Computed values

1. interstitial Cl in amorphous In-Ga-Zn-O with an In:Ga:Zn atomic ratio of 2:1:1, at a site where it rests at charge -1 as a chloride ion, with Cl bonded to Zn at 2.34 Å, Zn at 2.37 Å, Ga at 2.69 Å, Fermi level at the conduction band minimum, against ½Cl2: r²SCAN (remark: a learned potential made the glass; not checked against measurements; one site in one model) formation energy of the defect in the -1 charge state -0.57 eV